Calculated properties

At the PBE level, the Heusler Co2MnSi (110) surface (Fm-3m) (7.9 Å thin film) shows a density of states within about 0.2 eV of the Fermi energy of 0.681 states/eV per atom, a DOS spin polarization near EF of 15.43 % and a highest spin magnetic moment among all atomic sites of 3.362 Bohr magnetons. According to PBE, the point defect P(Mn)⁰ in MnNiP (P-62m) (27 atoms/cell) has an average outward displacement of the defect's nearest neighbors of 0.031 angstrom and a largest displacement of a host atom of 0.389 angstrom.